Simulation summary

| formula | space group | system | functional | peak power factor with electrons at 600 K for 10 fs [μW/(cm K²)] | peak power factor with holes at 600 K for 10 fs [μW/(cm K²)] |
|---|---|---|---|---|---|
| tetragonal uranyl bromide | I4/mmm | temperature: 600, doping: 20 | a relaxation time of 10 fs in r2SCAN with spin-orbit coupling | 8.5 | 11.0 |
| tetragonal Sr₂IrH₅ | I4mm | temperature: 600, doping: 20 | a relaxation time of 10 fs in r2SCAN with spin-orbit coupling | 33.1 | 24.2 |